Crystal & Space group & Case & Theory & Remark & Result & measured \\
\hline
ScPt5Al2 & I4/mmm & - & PBEsol & - & average volume per atom 14.8 Å^3/atom & - \\
TiV4W & F-43m & -1% (001) biaxial strain & SevenNet-l3i5 (machine-learned potential) & without LO-TO splitting & top zone-centre optical mode 289 cm-1 & - \\
rhombohedral WS2 & - & under uniaxial strain of +1.2% in the [1-100] direction & HSE06+D3(BJ) & - & theoretical band-gap energy 1.51 eV & unstrained WS2 (3R, R3m): optical gap 2.07 eV \\
Ga4AlP2BiSb2 & Cm & - & PET-MAD-S 1.6 (machine-learned potential) & - & isotropic shear modulus μ (Hill approximation) 35.36 GPa; Young's modulus (Voigt–Reuss–Hill average) 87.99 GPa; maximum zone-centre vibrational frequency of the computational cell 397.9 cm-1; ΔE_mix vs. Cm Ga4AlP2Sb3 and Cm Ga4AlP2Bi3 3.641 meV/atom; Poisson's ratio (Hill) 0.244; longitudinal sound speed in the polycrystalline material 4.437 km s⁻¹ & - \\